Relaxed structures from a DFT study of the aqueous oxidation of the Si-Si bond of Si(OH)-Si at a corner of a ten-atom cage cut from silicon and capped with H, as on a (111) face (a cluster model of silicon) by H2SO5; 3 further explicit waters, its parts already together, multistep oxidation

They can include metastable forms and fragments. Learned potentials proposed many of the starting structures.

The reactants' complex (24 H, 9 O, 1 S and 10 Si atoms, singlet), relaxed in B3LYP-D4 in a continuum of water:
44
pbc="F F F"
O -1.338 -0.635 -1.739
Si 0.195 -0.46 -1.065
Si 0.864 -2.398 0.089
Si 3.053 -2.109 0.893
Si 3.103 -0.273 2.355
Si 2.452 1.671 1.212
Si 3.928 2.045 -0.574
Si 3.866 0.217 -2.045
Si 4.52 -1.722 -0.896
Si 1.678 -0.068 -2.845
Si 0.272 1.394 0.382
O -3.108 -0.569 2.732
O -2.576 -1.085 1.499
S -3.693 -2.05 0.745
O -2.904 -2.422 -0.42
O -4.832 -1.183 0.446
O -4.011 -3.129 1.648
O -3.464 2.042 2.041
O -4.531 1.341 -0.238
O -2.888 1.534 -2.118
H -3.322 1.492 -2.985
H -0.046 -2.673 1.232
H 0.812 -3.567 -0.833
H 3.469 -3.342 1.625
H 4.479 -0.1 2.899
H 2.184 -0.517 3.502
H 2.485 2.836 2.143
H 5.313 2.226 -0.056
H 3.543 3.289 -1.296
H 4.786 0.461 -3.194
H 5.909 -1.561 -0.383
H 4.506 -2.888 -1.823
H 1.248 1.151 -3.587
H 1.632 -1.217 -3.794
H -0.673 1.221 1.518
H -0.137 2.62 -0.361
H -3.246 0.392 2.506
H -1.949 -1.276 -1.303
H -2.617 2.518 2.013
H -4.039 2.561 2.628
H -4.67 0.364 -0.053
H -4.104 1.71 0.601
H -3.848 1.428 -1.037
H -2.304 0.731 -2.064

The products' complex (24 H, 9 O, 1 S and 10 Si atoms, singlet), relaxed in B3LYP-D4 in a continuum of water:
44
pbc="F F F"
O -0.827 1.85 -0.775
Si 0.227 0.705 -0.193
Si 1.785 1.72 1.259
Si 3.538 0.282 1.879
Si 4.43 -0.778 -0.016
Si 2.741 -1.958 -1.142
Si 1.696 -3.506 0.288
Si 1.064 -2.617 2.372
Si 2.81 -1.395 3.349
Si -0.791 -1.207 2.097
Si 1.214 -0.4 -2.009
O -0.677 -0.427 0.625
O -2.605 0.169 -3.401
S -2.789 1.595 -3.672
O -3.839 2.18 -2.813
O -2.957 1.923 -5.071
O -1.433 2.32 -3.27
O -2.656 2.7 1.036
O -4.29 1.244 -0.428
O -3.063 -0.91 -0.878
H -1.202 2.149 -2.302
H 2.362 2.873 0.513
H 1.088 2.247 2.465
H 4.599 1.093 2.546
H 5.028 0.226 -0.94
H 5.508 -1.712 0.411
H 3.341 -2.722 -2.274
H 2.653 -4.621 0.534
H 0.498 -4.078 -0.387
H 0.665 -3.733 3.279
H 2.333 -0.797 4.627
H 3.955 -2.296 3.657
H -2.064 -1.967 2.061
H -0.868 -0.181 3.169
H 0.163 -1.079 -2.813
H 1.933 0.574 -2.874
H -2.469 2.382 1.935
H -1.453 2.271 -0.131
H -2.883 3.64 1.13
H -4.166 1.648 -1.351
H -3.731 1.804 0.197
H -3.821 0.309 -0.504
H -2.828 -0.665 -1.803
H -2.221 -0.854 -0.382

An intermediate (24 H, 9 O, 1 S and 10 Si atoms, singlet), relaxed in B3LYP-D4 in a continuum of water:
44
pbc="F F F"
O -0.865 2.544 0.245
Si -0.183 0.882 0.244
Si 1.634 1.692 1.676
Si 3.311 0.136 2.231
Si 4.254 -0.786 0.294
Si 2.507 -1.563 -1.063
Si 1.278 -3.214 0.067
Si 0.545 -2.428 2.152
Si 2.359 -1.648 3.414
Si -0.984 -0.668 1.853
Si 1.145 0.277 -1.601
O -1.825 0.386 -0.654
O -2.136 1.084 -1.922
S -3.538 1.92 -1.754
O -4.582 0.956 -1.442
O -3.634 2.535 -3.058
O -3.29 2.851 -0.649
O 0.42 4.596 -0.49
O -4.583 -1.648 -2.31
O -2.202 -1.927 -1.656
H -0.301 3.369 -0.035
H 2.345 2.853 1.051
H 1.109 2.216 2.977
H 4.379 0.777 3.055
H 5.034 0.238 -0.457
H 5.185 -1.896 0.646
H 3.056 -2.143 -2.324
H 2.13 -4.421 0.261
H 0.101 -3.622 -0.751
H -0.153 -3.533 2.873
H 1.87 -1.201 4.749
H 3.354 -2.735 3.633
H -2.314 -1.265 1.55
H -1.121 0.085 3.132
H 0.35 -0.048 -2.817
H 2.04 1.42 -1.945
H 1.331 4.62 -0.152
H -1.817 2.698 -0.054
H 0.511 4.59 -1.458
H -4.712 -1.718 -3.27
H -4.704 -0.693 -2.09
H -3.224 -1.88 -1.954
H -1.996 -1.033 -1.178
H -2.083 -2.654 -1.019
